{"formula": "ordered GaP₀.₅As₀.₅", "case": "(010)-oriented film, approximately 14 Å in thickness, {11-20}-oriented in the parent hexagonal frame, antimony in place of the outermost arsenic", "xc": "PBEsol+D3", "calculated VBM–CBM gap [eV]": 0.61}
{"formula": "NiAgCu2", "sg": "I4/mmm", "case": "(100) surface, 9.3 Å film", "xc": "HISS", "calculated VBM–CBM gap [eV]": 0.00}
{"formula": "TiBrCl", "sg": "No. 8", "xc": "DD-r2SCANH", "calculated VBM–CBM gap [eV]": 1.22}
{"formula": "ordered K₀.₂Na₀.₈I(100) surface", "sg": "No. 71", "case": "9.2 Å slab", "xc": "HSE06", "calculated VBM–CBM gap [eV]": 4.22}
{"formula": "LuPtAl(001) surface", "sg": "No. 62", "case": "11.5 Å slab", "xc": "HSE06", "calculated VBM–CBM gap [eV]": 0.00}
{"formula": "KAuBr₃(100) surface", "sg": "No. 12", "case": "5.4 Å slab", "xc": "HSE06", "calculated VBM–CBM gap [eV]": 1.26}
{"formula": "AlB2P2As", "sg": "C2", "case": "(100) surface, 15.4 Å film", "xc": "HSE06", "calculated VBM–CBM gap [eV]": 1.13}
{"formula": "Hf₂PtNiSi₂", "sg": "No. 160", "xc": "r2SCAN", "calculated VBM–CBM gap [eV]": 0.97}